With DD-PBE0 on HSE06 geometries, we obtain for O on P's site next to Si on Ga's site in zinc-blende GaP (F-43m) (charge +1, spin 1/2, about Cs symmetry, nucleus: Ga with 4 P at 2.36 to 2.37 Å, 3.78 Å from the atom with the most spin, mean of 2 alike) (remark: this charge is never the stable one) a Voronoi spin population of the atom of 0.016 electrons.

Calculations on the Li–La complex (Li_{i}–La_{Hf}) in monoclinic hafnium dioxide (charge +1, spin 1/2, about C1 symmetry, nucleus: Hf with 7 O at 2.03 to 2.73 Å and 1 Li at 2.58 Å, 2.73 Å from the atom with the most spin) with PBEsol on HSE06 geometries yield a Voronoi spin population of the atom of -0.008 electrons.

With DD-PBE0 on HSE06 geometries, we obtain for the O–Se complex (O_{i}–Se_{Si}) in diamond cubic silicon (No. 227) (charge +1, spin 1/2, about Cs symmetry, nucleus: Si with 4 Si at 2.35 to 2.36 Å, 5.83 Å from the atom with the most spin, mean of 2 alike) (remark: probably depends on the cell's size) a Voronoi spin population of the atom of 0.008 electrons.

With HSE06 hybrid DFT, we obtain for a Ni atom occupying a Si lattice site (NiSi) in zinc-blende Si0.5Ge0.5 (No. 216) (an ordered alloy, charge -1, spin 1/2, about Cs symmetry, nucleus: Ni with 4 Ge at 2.29 to 2.35 Å, part of the defect and with the most spin) (remark: not the lowest state that a search found; not HSE06's ground state) a Voronoi spin population of the atom of 0.887 electrons, a PAW-sphere s spin population of the atom of 0.006 electrons, a site-projected net spin of p character (PAW sphere) of 0.018 electrons and a Nd↑ − Nd↓ in the atom's PAW sphere of 0.793 electrons.

Calculations on a Cr atom occupying a Hf lattice site (CrHf) in ordered Hf0.5Zr0.5O2 (No. 7) (polar orthorhombic phase, Hf and Zr in alternate (001) planes, charge -1, spin 3/2, about C1 symmetry, nucleus: O with 1 Cr at 2.00 Å, 1 Hf at 2.03 Å and 1 Zr at 2.15 Å, 2.0 Å from the atom with the most spin) with r2SCAN on HSE06 geometries yield a Voronoi spin population of the atom of 0.016 electrons.

With r2SCAN on HSE06 geometries, we obtain for the vacancy–F complex (VO–FO) in alpha-quartz germanium oxide (No. 152) (charge 0, spin 1/2, about C1 symmetry, nucleus: F with 1 Ge at 1.73 Å, part of the defect, 3.17 Å from the atom with the most spin) (remark: this charge is never the stable one) a Voronoi spin population of the atom of 0.008 electrons.

Calculations on the Ge–Be complex (GeSi–BeSi) in 4H-silicon carbide (4H polytype, charge -1, spin 1/2, on the hexagonal site of Si and the hexagonal site of Si, about C1 symmetry, nucleus: Si with 4 C at 1.85 to 1.90 Å, 1.85 Å from the atom with the most spin, mean of 2 alike) with r2SCAN on HSE06 geometries yield a Voronoi spin population of the atom of 0.001 electrons.

With HSE06 hybrid DFT, we obtain for Fe on Hf's site in HfSiO4 (I41/amd) (charge -2, spin 2, about D2d symmetry, nucleus: Si with 4 O at 1.60 to 1.64 Å, 2.99 Å from the atom with the most spin, mean of 2 alike) a Voronoi spin population of the atom of 0.000 electrons.

Calculations on the Si–Hf complex (SiAl–HfAl) in sapphire (aluminium oxide) (charge +1, spin 1/2, about C3 symmetry, nucleus: Al with 6 O at 1.81 to 2.01 Å, 3.8 Å from the atom with the most spin, mean of 3 alike) with HSE06 hybrid DFT (remark: this charge is never the stable one) yield a Voronoi spin population of the atom of 0.003 electrons, a PAW-sphere s spin population of the atom of 0.001 electrons, a site-projected net spin of p character (PAW sphere) of 0.001 electrons and a Nd↑ − Nd↓ in the atom's PAW sphere of 0.001 electrons.

With HSE06 hybrid DFT, we obtain for Mg on Si's site next to P on Si's site in beta-Si3N4 (P63/m) (charge 0, spin 1/2, about C1 symmetry, nucleus: Si with 4 N at 1.73 to 1.74 Å, 3.31 Å from the atom with the most spin) a Voronoi spin population of the atom of -0.001 electrons, a site-projected net spin of p character (PAW sphere) of -0.001 electrons and a Nd↑ − Nd↓ in the atom's PAW sphere of 0.001 electrons.

Calculations on the Mg–F complex (MgZr–FO) in monoclinic zirconium oxide (charge 0, spin 1/2, on the O site with 3 Zr at a mean 2.09 Å, about C1 symmetry, nucleus: F with 1 Mg at 2.06 Å and 2 Zr at 2.16 to 2.26 Å, part of the defect, 2.74 Å from the atom with the most spin) with HSE06 hybrid DFT (remark: this charge is never the stable one) yield a Voronoi spin population of the atom of 0.002 electrons and a site-projected net spin of p character (PAW sphere) of 0.002 electrons.

Calculations on a substitutional Pt atom (PtGe) in germanium-I (at the measured lattice, charge +1, spin 1/2, about C3v symmetry, nucleus: Ge with 4 Ge at 2.45 to 2.46 Å, 6.21 Å from the atom with the most spin, mean of 3 alike) with r2SCAN on HSE06 geometries (remark: sensitive to the k-mesh) yield a Voronoi spin population of the atom of 0.020 electrons.